{"formula": "α-quartz SiO2(0001) slab with a geminal hydroxyl coverage of 9.7 OH/nm²", "case": "ordered monolayer of the aminosilane C22H49NSi (O-H* + R-SiMe2(NMe2) → O-SiMe2R* + HNMe2, R = octadecyl), 2.44 molecules/nm², 2 per cell", "xc": "rev-vdW-DF2", "remark": "this kind of calculation missed its lab check; such changes were mostly too negative", "vacuum level shift ΔE_vac on coating, excluding band bending [eV]": -0.97}
{"formula": "monoclinic HfO2", "sg": "P21/c", "case": "Nb_Hf defect, charge state +1, free-carrier scattering neglected, defect concentration 1 × 10²⁰ cm⁻³, T = 300 K, RTA", "xc": "HSE06 (partly with r2SCAN force constants) + T-matrix and Boltzmann transport", "remark": "the same calculation in r2SCAN missed its lab check on dopants that give free carriers; the defect's scattering is probably a little low; the host's anharmonic force constants fit less well than usual", "phonon frequency at 50% cumulative lattice thermal conductivity [THz]": 2.3, "phonon mean free path ℓ at which the normalised accumulated κ is 50% [nm]": 42}
{"formula": "reduced-density amorphous InGaZnO4 (ρ = 5.24 g cm⁻³)", "case": "O atom (bonded to 1 In, 1 Ga and 1 Zn; to 1 In and 2 Ga without the defect; 2.10 Å from the defect) at an O vacancy holding one H (charge +1; as H on metal; the missing O was bonded to 1 Ga and 2 Zn; nearest metals Ga at 1.6 Å, Zn at 2.0 Å, Zn at 2.1 Å, Zn at 3.4 Å and Ga at 3.6 Å)", "xc": "HSE06 on r2SCAN geometries", "remark": "such values missed their lab check; a learned potential made the glass", "NQCC C_Q for ¹⁷O [MHz]": 4.61}
{"formula": "c-Si", "case": "Re_Si defect, charge +1, spin 1, about Td symmetry, nucleus: Si with 3 Si at 2.37 Å and 1 Re at 2.41 Å, 2.41 Å from the atom with the most spin, mean of 4 alike", "xc": "PBEsol on HSE06 geometries", "remark": "another electronic state than HSE06's; not a gapped ground state in this method; the isotropic part lacks core polarization", "isotropic hyperfine interaction with the ²⁹Si nucleus [MHz]": 6.78, "silicon-29 dipolar hyperfine coupling constant (A∥ − A_iso)/2 [MHz]": 0.30}
{"formula": "AlCl3/Ru(0001) adsorption system", "xc": "r2SCAN+rVV10//rev-vdW-DF2", "remark": "the same calculation in rev-vdW-DF2 missed its lab check; some starts fell apart, so it may be short-lived", "adsorbate binding energy (negative = attractive) [eV]": -2.68, "formation energy (reference species: Al(s), HCl(g), H2(g)) [eV]": -5.80}
{"formula": "Lu6Ni2Sn intermetallic", "sg": "Immm", "case": "r2SCAN-relaxed structure, a < b < c", "xc": "LAK", "G/A (ballistic) across (001) [×10¹⁵ S/m²]": 0.140, "G/A (ballistic) across (100) [×10¹⁵ S/m²]": 0.168, "G/A (ballistic) across (010) [×10¹⁵ S/m²]": 0.152, "G/A (ballistic) across (110) [×10¹⁵ S/m²]": 0.165, "G/A (ballistic) across (101) [×10¹⁵ S/m²]": 0.161, "G/A (ballistic) across (011) [×10¹⁵ S/m²]": 0.146}